Simulation summary

NiAg2Cu5 in Pmmm, neutral C at an interstitial site, cell size N_atoms = 32 by LDA (VWN) => electronic DOS in a window of about ±0.4 eV centered on the Fermi energy 0.373 states/eV per atom
FeCo6Ge in P-6m2 by r2SCAN => electronic DOS in a window of about ±0.4 eV centered on the Fermi energy 0.957 states/eV per atom, spin polarisation of the electronic states near the Fermi level -68.00 %, highest spin magnetic moment among all atomic sites 2.923 Bohr magnetons